First-principles data

r²SCAN run on CuAu-ordered AlGaAs2, Ti at the Ga position (TiGa), alloy with an ordered atomic arrangement finished: distance between Ti and its nearest neighbor As in the +1 charge state = 2.48 Å, off-center distance of the Ti dopant, charge state +1 = 0.03 Å, distance between Ti and its nearest neighbor As in the 0 charge state = 2.51 Å, off-center distance of the Ti dopant, charge state 0 = 0.01 Å, distance between Ti and its nearest neighbor As in the -1 charge state = 2.54 Å, off-center distance of the Ti dopant, charge state -1 = 0.01 Å
HSE06 run on cubic AlIn3As4 in P-43m, Ti at the Al position (TiAl), alloy with an ordered atomic arrangement finished: distance between Ti and its nearest neighbor As in the +1 charge state = 2.48 Å, off-center distance of the Ti dopant, charge state +1 = 0.01 Å, distance between Ti and its nearest neighbor As in the 0 charge state = 2.54 Å, off-center distance of the Ti dopant, charge state 0 = 0.01 Å